With r2SCAN meta-GGA, we obtain for Si solute atom in the Σ9 (114)/[1$\bar{1}$0] symmetric tilt GB of face-centred cubic Rh (Rh substitutional site, 0.7 Å off the boundary plane, 1 solute/1.23 nm²) (remark: this method missed its lab check) an E$_{seg}$ relative to a substitutional site in bulk Rh (negative if bound) of -0.41 eV.
With PBEsol on HSE06 geometries, we obtain for $\mathrm{Si_{i}}$ in diamond cubic Si (charge +1, spin 1/2, about C3v symmetry, nucleus: Si with 4 Si at 2.35 to 2.36 Å, 5.68 Å from the atom with the most spin, mean of 3 alike) (remark: this charge is never the stable one; the isotropic part lacks core polarization) a Fermi-contact hyperfine coupling a for silicon-29 of -23.8 MHz and an anisotropic ²⁹Si hyperfine constant b (A∥ = a + 2b) of -0.21 MHz.
With scalar-relativistic MP2, we obtain for the Nb + Tl system (two neutral atoms in free space) (lowest-lying state found, central collision (b = 0), energy in the centre-of-mass frame) (remark: not checked against measurements; lacks spin-orbit coupling, which matters here) a minimum internuclear distance at a collision energy of 1 eV of 2.144 Å, a minimum internuclear distance at a collision energy of 3 eV of 2.031 Å, a minimum internuclear distance at a collision energy of 10 eV of 1.815 Å, a minimum internuclear distance at a collision energy of 30 eV of 1.550 Å and a minimum internuclear distance at a collision energy of 100 eV of 1.246 Å.
With r²SCAN+rVV10, we obtain for the reaction O-H* + MoF6 → O-MoF5* + HF at a full inhibitor layer of (dimethylamino)trimethylsilane (bound by SiMe3(NMe2) + H* → SiC3H9* + C2H7N; 2.8 per nm²), less one molecule per cell, on amorphous SiO$_{2}$ with 4.1 OH/nm² (1.45 nm² surface unit cell) (remark: one patch of a glass that a learned potential made; the slab has a lower form) a net Bader charge of the reacting O atom at the TS of -1.38 e, a net Bader charge of the reacting H atom at the TS of 0.70 e, a net Bader charge of the reacting Mo atom at the TS of 3.17 e and a net Bader charge of the reacting F atom at the TS of -0.68 e.